Computed values

According to r²SCAN+rVV10, Zr$_{3}$Mg$_{7}$As$_{4}$Se$_{6}$ (R$\bar{3}$m) has an energy of formation of -1.34 eV per atom.
At the r²SCAN level, CdCs$_{2}$IBr$_{3}$ (Cc) shows an energy of formation of -1.57 eV per atom.